Simulation summary

crystal & space group & case & method & result \\
\hline
Ga2Se2Te & - & sheet & rSCAN & work function Φ 5.43 eV \\
Co₂PtNi₂ & R-3m & - & PBEsol & E_form 0.06 eV per atom \\